Crystal & System & Theory & Remark & Theoretical thin-slab Eg including surface states after reaction and desorption of any gaseous byproduct [eV] & Post-reaction HOMO level of the slab relative to E_vac (any gaseous by-product removed) [eV] & E_LUMO − E_vac of the slab after reaction, with any gaseous byproduct removed [eV] \\
\hline
(101) face of α-cristobalite (SiO₂) bearing 4.9 single silanols (≡Si–OH) per square nanometre & reaction In-O-H* + InMe3 → In-O-InMe2* + CH4 (next cycle's ligand exchange; following O-H* + InMe3 → O-InMe2* + CH4 and then O-InMe2* + H2O → O-InMe(OH)* + CH4 and then O-InMe(OH)* + H2O → O-In(OH)2* + CH4; the grafted In is bonded to one O and one OH of the surface), simulation cell of area 1.63 nm² & HSE06-D3(BJ)//r2SCAN+rVV10 & other bonds change too; the reference surface relaxed to a lower form; the starting fragment isn't quite the equation's & 4.79 & -7.08 & -2.29 \\